CN2Zn (I-42d) by the study of doping limits (r²SCAN+rVV10, against HSE06's band edges) => E_CBM − E_pin for n-type doping 0.87 eV, lowest Fermi level attainable by p-type doping, referenced to the VBM 1.31 eV
Ga3AlP4 (I-42m) by the study of doping limits (r²SCAN, against HSE06's band edges) => E_CBM − E_pin for n-type doping -0.32 eV, lowest Fermi level attainable by p-type doping, referenced to the VBM -0.39 eV, larger of the doping-limit offsets EC − E_lim(n) and E_lim(p) − EV -0.32 eV
WO3 (P21/c) by the study of doping limits (r²SCAN, against HSE06's band edges) => E_CBM − E_pin for n-type doping -0.84 eV, lowest Fermi level attainable by p-type doping, referenced to the VBM 1.58 eV
TiS3 (P21/m) by the study of doping limits (r²SCAN+rVV10, against HSE06's band edges) => E_CBM − E_pin for n-type doping -0.94 eV, lowest Fermi level attainable by p-type doping, referenced to the VBM -0.74 eV, larger of the doping-limit offsets EC − E_lim(n) and E_lim(p) − EV -0.74 eV
Cu2SSiTe3Zn (Cm) by the study of doping limits (r²SCAN+rVV10, against HSE06's band edges) => E_CBM − E_pin for n-type doping 0.81 eV, lowest Fermi level attainable by p-type doping, referenced to the VBM -0.16 eV
GeSi7 (P-43m) by the study of doping limits (r²SCAN, against HSE06's band edges) => E_CBM − E_pin for n-type doping -1.375 eV, lowest Fermi level attainable by p-type doping, referenced to the VBM -1.45 eV
SiB3 (Imma) by the study of doping limits (r²SCAN, against HSE06's band edges) => E_CBM − E_pin for n-type doping -0.41 eV, lowest Fermi level attainable by p-type doping, referenced to the VBM -0.09 eV
stannite-type CdCu2SiTe4 by the study of doping limits (r²SCAN, against HSE06's band edges) => E_CBM − E_pin for n-type doping 0.67 eV, lowest Fermi level attainable by p-type doping, referenced to the VBM -0.05 eV
K2Ag2SnTe4 (Fmm2) by the study of doping limits (r²SCAN+rVV10, against HSE06's band edges) => E_CBM − E_pin for n-type doping 0.40 eV, lowest Fermi level attainable by p-type doping, referenced to the VBM 0.16 eV
PbSnTe2 (P4/mmm) by the study of doping limits (r²SCAN+rVV10, against HSE06's band edges) => E_CBM − E_pin for n-type doping 0.38 eV, lowest Fermi level attainable by p-type doping, referenced to the VBM -0.83 eV
BaBi2O6 (P-31m) by the study of doping limits (r²SCAN, against HSE06's band edges) => E_CBM − E_pin for n-type doping -1.13 eV, lowest Fermi level attainable by p-type doping, referenced to the VBM 1.31 eV
AsBeGeP (Cc) by the study of doping limits (r²SCAN+rVV10, against HSE06's band edges) => E_CBM − E_pin for n-type doping 0.08 eV, lowest Fermi level attainable by p-type doping, referenced to the VBM -0.31 eV
K2PtTe2 (Immm) by the study of doping limits (r²SCAN, against HSE06's band edges) => E_CBM − E_pin for n-type doping -0.109 eV, lowest Fermi level attainable by p-type doping, referenced to the VBM -0.81 eV
Hg3Mg2Se5 (I-4m2) by the study of doping limits (r²SCAN+rVV10, against HSE06's band edges) => E_CBM − E_pin for n-type doping -0.49 eV
CdGa4Sb4Se (R3m) by the study of doping limits (r²SCAN+rVV10, against HSE06's band edges) => E_CBM − E_pin for n-type doping -0.042 eV, lowest Fermi level attainable by p-type doping, referenced to the VBM -0.46 eV
Cu2GeSTe3Zn (Cm) by the study of doping limits (r²SCAN+rVV10, against HSE06's band edges) => E_CBM − E_pin for n-type doping 0.20 eV, lowest Fermi level attainable by p-type doping, referenced to the VBM -0.29 eV